At the r2SCAN+rVV10 level, BaBiGeIr in P4/nmm shows an average Bader charge of Ba of 1.28 e, an average Bader charge of Ir of -0.80 e, an average Bader charge of Ge of -0.01 e and an average Bader charge of Bi of -0.48 e.
At the r2SCAN+rVV10 level, Ba2AlTe4 in P21/m shows an average Bader charge of Ba of 1.42 e, an average Bader charge of Al of 1.96 e and an average Bader charge of Te of -1.20 e.
According to r2SCAN+rVV10, Ta2PdTe5 in Cmcm has an average Bader charge of Pd of -0.48 e, an average Bader charge of Ta of 1.42 e and an average Bader charge of Te of -0.47 e.
According to r2SCAN meta-GGA, Al3C3Hf4W2 in C2/c has an average Bader charge of Hf of 1.56 e, an average Bader charge of W of 0.14 e, an average Bader charge of Al of -0.23 e and an average Bader charge of C of -1.95 e.